At the r²SCAN with HSE06 band edges level, lithium on the germanium site (Li_Ge) in zincblende Ge₀.₅Si₀.₅ (remark: not converged with the cell's size; a charge may not be stable) shows a ZPL for capture of a valence-band hole (initial charge state -2) of 0.85 eV, a d_FC (hole capture, initial charge state -2) of 0.09 eV, an average vibrational quantum for hole capture by a center of charge -2 of 32 meV, a lower limit on the Huang–Rhys factor for hole capture by a center of charge -2 of 2.8, a classical barrier for nonradiative hole capture in charge state -2 of 1.63 eV and an emission bandwidth at 300 K for hole capture by a center of charge -2 of 0.17 eV.